Simulation summary

Experiment gives TiZnO3 (R-3) a formation enthalpy of -2.681 eV/atom (298 K). We ran r2SCAN meta-GGA on TiZnO<sub>3</sub> [Ima2] and found that its formation enthalpy is -2.63 eV atom⁻¹.

When CdHgMgCs<sub>2</sub>Te<sub>4</sub> [I222] is calculated with r²SCAN+rVV10, the formation enthalpy is -0.91 eV atom⁻¹.

When Cd<sub>2</sub>Tl<sub>2</sub>O<sub>3</sub> [P2<sub>1</sub>/c] is calculated with HSE06 hybrid DFT, the formation enthalpy is -0.62 eV atom⁻¹.

We ran r2SCAN meta-GGA on Si<sub>7</sub>C [P-43m] and found that its formation enthalpy is 0.19 eV atom⁻¹.

When NbTiNdO<sub>6</sub> [P3] is calculated with r2SCAN meta-GGA, the formation enthalpy is -3.34 eV atom⁻¹.

When gamma-LaB<sub>3</sub>O<sub>6</sub> is calculated with r2SCAN meta-GGA, the formation enthalpy is -2.98 eV atom⁻¹.

When ScY<sub>2</sub>N<sub>2</sub>Cl [P6<sub>3</sub>/mmc] is calculated with r2SCAN meta-GGA, the formation enthalpy is -1.83 eV atom⁻¹.

We ran r2SCAN meta-GGA on CdNbZr<sub>2</sub>B<sub>4</sub> [P-6m2] and found that its formation enthalpy is -0.73 eV atom⁻¹.

We ran HSE06 hybrid DFT on Cs2Cd2InAlTe6 [C2] and found that its formation enthalpy is -0.82 eV atom⁻¹.

We ran r²SCAN+rVV10 on NaSbTeSe [R3m] and found that its formation enthalpy is -0.63 eV atom⁻¹.

When Li2Ag4Te3 [P3m1] is calculated with r²SCAN+D4, the formation enthalpy is -0.42 eV atom⁻¹.

We ran r2SCAN meta-GGA on Cu<sub>3</sub>Cs<sub>7</sub>As<sub>2</sub> [P-3m1] and found that its formation enthalpy is -0.20 eV atom⁻¹.

We ran r²SCAN+rVV10 on Y<sub>3</sub>Te<sub>4</sub> [R-3m] and found that its formation enthalpy is -1.58 eV atom⁻¹.

We ran r2SCAN meta-GGA on Mn2OsN [P-6m2] and found that its formation enthalpy is -0.22 eV atom⁻¹.

When Al<sub>2</sub>HgSe<sub>2</sub> [R-3m] is calculated with r²SCAN+rVV10, the formation enthalpy is -0.59 eV atom⁻¹.

When Ti<sub>4</sub>B<sub>2</sub>C<sub>2</sub>O [P6<sub>3</sub>/mmc] is calculated with r2SCAN meta-GGA, the formation enthalpy is -1.47 eV atom⁻¹.

We ran r2SCAN meta-GGA on Al<sub>3</sub>Cu<sub>8</sub>Ni<sub>12</sub>B<sub>6</sub> [Fm-3m] and found that its formation enthalpy is -0.20 eV atom⁻¹.

When MoLu<sub>2</sub>O<sub>6</sub> [C2/c] is calculated with r2SCAN meta-GGA, the formation enthalpy is -3.16 eV atom⁻¹.

Measurements on ReO2 (Pbcn) find a formation enthalpy of -1.55 eV/atom (orthorhombic, 298 K). When orthorhombic ReO<sub>2</sub> is calculated with r2SCAN meta-GGA, the formation enthalpy is -1.64 eV atom⁻¹.

We ran rev-vdW-DF2 on BiRh [P6/mmm] and found that its formation enthalpy is 0.03 eV atom⁻¹.

When Ti<sub>2</sub>Hf<sub>3</sub>SiO<sub>12</sub> [I4<sub>1</sub>/a] is calculated with r2SCAN meta-GGA, the formation enthalpy is -3.49 eV atom⁻¹.

When MoVScLuC<sub>4</sub> [P-6m2] is calculated with GGA-PBEsol, the formation enthalpy is -0.48 eV atom⁻¹.

In experiments on Sc2O3 (Ia-3), the formation enthalpy is -455.4 kcal/mol (298 K). We ran r2SCAN meta-GGA on cubic Sc<sub>2</sub>O<sub>3</sub> and found that its formation enthalpy is -3.86 eV atom⁻¹.

When InAs<sub>2</sub>Se<sub>2</sub> [R-3m] is calculated with rev-vdW-DF2, the formation enthalpy is -0.21 eV atom⁻¹.

We ran r²SCAN+D4 on Li13I17 [Fmm2] and found that its formation enthalpy is -1.16 eV atom⁻¹.

When MoWScB<sub>6</sub> [P3m1] is calculated with r2SCAN meta-GGA, the formation enthalpy is -0.59 eV atom⁻¹.

When Sn<sub>2</sub>As<sub>5</sub> [C2/m] is calculated with r2SCAN meta-GGA, the formation enthalpy is -0.02 eV atom⁻¹.

When Cu<sub>3</sub>Ca<sub>2</sub>O<sub>4</sub>Cl<sub>2</sub> [I4/mmm] is calculated with r²SCAN+U, the formation enthalpy is -1.77 eV atom⁻¹.

We ran r2SCAN meta-GGA on Ti<sub>5</sub>B<sub>4</sub>C<sub>3</sub> [P-3m1] and found that its formation enthalpy is -1.03 eV atom⁻¹.

When GaZn<sub>3</sub>Cu<sub>4</sub> [Im-3m] is calculated with r2SCAN meta-GGA, the formation enthalpy is -0.10 eV atom⁻¹.

Experiment gives CrO3 (Ama2) a formation enthalpy of -589.5 kJ/mol (298.15 K). We ran r²SCAN+rVV10 on CrO<sub>3</sub> [Pnma] and found that its formation enthalpy is -1.62 eV atom⁻¹.

When SnAuTe [P2<sub>1</sub>3] is calculated with r²SCAN+rVV10, the formation enthalpy is -0.20 eV atom⁻¹.